Computed values

Within unimolecular rate theory on r2SCAN-D4//PBE0-D3(BJ), gaseous IrH(PF3)4 (10 Pa in 100 Pa of N2) (remark: the same calculation in ωB97M-V missed its lab check on main-group rates) is found to have a log10(k$_{max}$ / s⁻¹) for total one-step unimolecular decomposition at 200 °C, with k$_{max}$ an upper bound of 0.5.